transition-state theory on ωB97M-V//r2SCAN+rVV10 with a CCSD(T) cluster correction predicts that the ligand transfer F* + CF3COOH → CF3COO* + HF, which hands CF3COO to a top Si atom (originally bonded to 3 O and 1 F) on α-cristobalite SiO2(101) with 4.9 F per nm² (1.63 nm² cell) (remark: r2SCAN+rVV10 missed its lab check on barriers) has a common logarithm of the reaction frequency per free site in s⁻¹ at 150 °C, gas supplied at 1 Torr of -10.6, a common logarithm of the reaction frequency per free site in s⁻¹ at 250 °C, gas supplied at 1 Torr of -8.6, a common logarithm of the reaction frequency per free site in s⁻¹ at 350 °C, gas supplied at 1 Torr of -7.2, a base-10 logarithm of the forward rate constant in s⁻¹ at 150 °C, with the adsorbed state as the initial state of -4.0, a base-10 logarithm of the forward rate constant in s⁻¹ at 250 °C, with the adsorbed state as the initial state of -1.0 and a base-10 logarithm of the forward rate constant in s⁻¹ at 350 °C, with the adsorbed state as the initial state of 1.0.